Formula & Symmetry & System & Method & Result \\
\hline
titanium tin nitride (Ti$_2$SnN) & P6$_3$/mmc, hexagonal & - & HSE06 & calculated band gap 0.0 eV \\
BaGaTaO5 & C2/c & F substituting for O (site 1 of 3), 1 in 20 & r2SCAN & a 7.085 Å; b lattice parameter 9.484 Å; cell length c 7.660 Å; average distance from the dopant site to its 2 nearest neighbors 2.136 Å; per-atom volume change ΔV/V$_0$ 1.503 % \\
PdAsN & P2$_1$3, cubic & - & PET-MAD-S 1.6 (machine-learned potential) & aggregate shear-wave velocity V$_S$ 3.164 km s⁻¹; Debye temperature from elastic constants 439.7 K \\
tantalum molybdenum silicide (Ta$_2$MoSi$_2$) & P4/mbm, tetragonal & (100) slab, d$_{slab}$ = 6.5 Å & HSE03 & E$_{vac}$ − E$_{CBM}$ 4.4 eV \\